Ge dangling bond backed by two Si and one Ge near the interface of SiO₂ on relaxed Si₀.₅Ge₀.₅(001), 0.5 Å into the Si0.5Ge0.5 from interface 2, total charge 0, reaction: Ge-H + NH3 → Ge-NH2 + H2 / HISS (remark: one path at one site in one model; the bonds that change differ from those named; an end point may not be fully relaxed; not checked against measurements) / forward barrier: 1.63 eV / reverse barrier: 0.36 eV / reaction energy (final less initial state): 1.28 eV